Computed values

Sb_Pd in a-Pd80Si20, averaged over sites; PBEsol on r2SCAN geometries (remark: not checked against measurements; a learned potential made the glass; some hops differ from the host atom's; sites were chosen for an easy hop of the host's atom); Eb(solute–V_Pd), neighbouring pair, positive for attraction 0.26 eV